one Zr atom filling a monovacancy 3.9 Å beneath the Pd(100) surface by rev-vdW-DF2 => h_Zr above the clean-surface top atomic plane -3.84 Å, off-site displacement of Zr 0.04 Å, shortest Zr–Pd distance 2.75 Å, net Bader charge of Zr 1.69 e, max. host atom displacement 0.10 Å